Calculated properties

Formula & Space group & Case & Method & Remark & Result \\
\hline
aqueous cleavage of the Si-O bond of Si(OSi(OH)3)F2-OSi(OH)3 (a cluster model of SiO2) by water (helped by H3PO4) & - & associative pathway, 3 additional explicit waters, etchant concentration 1 mol/L & ωB97M-V/SMD//B3LYP-D4 & this method missed its lab check & effective activation Gibbs energy at 25 °C (maximum rise above the lowest preceding minimum, reactants included) 52.5 kJ/mol; log10 of the Eyring rate constant per bond (s⁻¹) at 25 °C and 1 M etchant 3.6; log10 of the bimolecular Eyring rate constant per bond (L mol⁻¹ s⁻¹, 25 °C, dilute limit) 3.6 \\
oxidation of the Si–Ge bond in the SiGe cluster model SiH$_{2}$(GeH$_{3}$)-GeH$_{3}$ by HO$_{2}$⁻ in water & - & 6 extra explicit H2O, [etchant] = 1 M, multistep oxidation pathway & r2SCAN-D4/SMD//B3LYP-D4 & this method missed its lab check; ωB97M-V's barriers for Ge and SiGe are far above those from measured etch rates & effective activation Gibbs energy at 25 °C (maximum rise above the lowest preceding minimum, reactants included) 41.0 kJ/mol; log10 of the Eyring rate constant per bond (s⁻¹) at 25 °C and 1 M etchant 5.6 \\
amorphous GaZnO_x (Ga/Zn = 1/5) & - & O atom (bonded to 1 Ga and 3 Zn at 1.86 to 2.09 Å), defect-free, melt-quenched sample 4 & r2SCAN & such values missed their lab check; a learned potential made the glass & ¹⁷O quadrupolar coupling constant C_Q -0.91 MHz; asymmetry parameter of the nuclear quadrupole interaction 0.80 \\
bare Rh(111) & - & etch step CF4(g) → CF3 (on 1 Rh) + F (on 3 Rh) (CF4 breaking its C-F bond), 0.99 nm² cell & transition-state theory on rev-vdW-DF2//r2SCAN+rVV10 & not checked against measurements; its electronic state is in doubt; r2SCAN+rVV10's magnetism here may be an artefact & log10 of the gas-surface reaction rate per open site in s⁻¹ at 1 Torr and 25 °C, gas phase as the initial state -26.4; log10 of the gas-surface reaction rate per open site in s⁻¹ at 1 Torr and 250 °C, gas phase as the initial state -13.1; log10 of the gas-surface reaction rate per open site in s⁻¹ at 1 Torr and 600 °C, gas phase as the initial state -5.8; log10 of the surface reaction rate constant in s⁻¹ at 25 °C, from the adsorbed state -18.3 \\
amorphous TiSi$_{2}$O$_{6}$ network & - & one Ar atom, at one cell's bottleneck, in a ring of 3 Ti, 4 Si and 7 O atoms, centred 2.19 Å from the nearest atom of the undisturbed glass, closest contact Ar to O 2.59 Å, at the transition state & r2SCAN+rVV10 & a learned potential made the glass & QTAIM charge of Ar 0.00 e; max. atomic displ. (host atoms) 0.45 angstrom; distortion energy of the glass matrix 0.68 eV \\
the gas-phase ligand exchange SiH(CH2CH3)2(CH3) + Zn(C2H5)2 → SiH(CH2CH3)3 + Zn(C2H5)(CH3) & - & - & ωB97M-V//ωB97X-D3(BJ) & not checked against measurements & 298 K reaction enthalpy -10.5 kJ/mol; Gibbs free energy of the products relative to the reactants at 100 °C and 1 bar -8.0 kJ/mol; Gibbs free energy of the products relative to the reactants at 200 °C and 1 bar -7.1 kJ/mol; Gibbs free energy of the products relative to the reactants at 300 °C and 1 bar -6.3 kJ/mol; Gibbs free energy of the products relative to the reactants at 400 °C and 1 bar -5.4 kJ/mol \\
antipolar orthorhombic (Pbca) Hf0.5Zr0.5O2 with Ba on 3.12% of the cation sites and compensating vacancies on 1.56% of the O sites & - & clamped to the polar phase's (001) plane at -1% biaxial strain, in its own lowest orientation, one quasi-random Zr16Hf15BaO63 cell & r2SCAN+rVV10 & not checked against measurements & minimum pseudocubic lattice parameter 4.992 angstrom; second-longest pseudocubic lattice parameter 5.122 angstrom; maximum pseudocubic lattice parameter 5.219 angstrom \\
MoC & P-6m2 & (10-10) surface, WC-type structure, 17.7 Å slab, relaxed in the 1×1 cell, cut between atomic planes 1.68 Å apart, with C outermost on one side and Mo on the other, on the side cut with Mo outermost, for the outermost C atom & r2SCAN & - & z − z$_{bulk}$ (z along the outward surface normal) 0.84 angstrom; in-plane displacement from the bulk position 1.41 angstrom; Bader charge -1.31 e; shortest carbon-molybdenum distance 2.063 angstrom \\
amorphous Ga-Zn oxide (Ga:Zn = 1:1) & - & O atom (bonded to 3 Ga; 2.90 Å from the defect) at an O vacancy (charge +2; the missing O was bonded to 1 Ga and 2 Zn; nearest metals Zn at 2.5 Å, Zn at 2.5 Å, Ga at 2.8 Å, Ga at 3.1 Å and Ga at 3.4 Å) & r2SCAN & not checked against measurements; a learned potential made the glass; includes a lasting rearrangement of the glass; without the cell's charged background, about 0.2 eV higher per unit of positive charge; with the core hole its sign may differ & O 1s binding energy shift in the initial-state approximation, relative to the O mean in the pristine film 0.60 eV; initial-state contribution to the O 1s binding energy shift, referenced to the same atom with no defect present -0.18 eV \\
gaseous GaH2(NHtBu) & - & name: (tert-butylamido)dihydridogallium & binary-encounter-Bethe (BEB) theory on G0W0 levels//ωB97X-D3(BJ) & not checked against measurements & electron kinetic energy at the ionisation cross-section peak (E$_{peak}$) 74 eV \\
zircon-type ZrSiO$_{4}$ & - & tantalum interstitial ($\mathrm{Ta_{i}}$) & DD-RSH-CAM & this charge state isn't settled & shortest Ta–O bond length, q = -2 2.17 angstrom; shortest Ta–O bond length, q = -3 2.17 angstrom; shortest Ta–O bond length, q = -5 2.20 angstrom \\
Ga dangling bond (backed by two As and one O) with added Cl near the interface of Al2O3 on Ga-terminated GaAs(001) & - & d = 0.7 Å into GaAs, measured from interface 1 (Al$_{2}$O$_{3}$ on the upper, cation-terminated (001) face of GaAs) & r2SCAN & one site in one model; the site was built around H, so may be tight; a lower structure may be missing; the passivant also bonds to other atoms; not checked against measurements & binding energy E$_{b}$ referenced to an isolated Cl atom, positive for a bound state, with the defect charge unchanged at 0 3.64 eV; binding energy of Cl in the p-type limit (E$_{F}$ at the GaAs VBM, free-atom reference, positive if bound) 2.87 eV; E$_{bind}$(Cl) (isolated-atom reference, exothermic positive, E$_{F}$ at midgap of GaAs) 3.29 eV; binding energy with respect to free atomic chlorine for a Fermi level at the GaAs conduction-band edge (positive means favourable) 3.64 eV \\